## an O vacancy near the interface of amorphous SiO2 on amorphous InGaZnO4, 0.8 Å into the amorphous InGaZnO4 from interface 1, at a site bonded to 1 Ga + 1 In + 1 Si
r2SCAN results
remark: one site in one model; one charge is only metastable; a lower structure may be missing; the same calculation in HSE06 missed its lab check
Fermi level above the amorphous InGaZnO$_{4}$ VBM at which charge states +2 and +1 have equal formation energy: 2.67 eV

## V_O with added H near the a-Al$_{2}$O$_{3}$/a-InGaZnO$_{4}$ interface, at a depth of 2.0 Å in amorphous Al$_{2}$O$_{3}$ from interface 1
HISS results
remark: one site in one model; one charge is only metastable; the passivant doesn't stay bonded at the defect; includes a wider rearrangement of the stack; its depth differs with its charge; the same calculation in HSE06 missed its lab check
Fermi level above the amorphous InGaZnO$_{4}$ VBM at which charge states +3 and +2 have equal formation energy: 5.41 eV
Fermi level above the amorphous InGaZnO$_{4}$ VBM at which charge states +3 and +1 have equal formation energy: 3.89 eV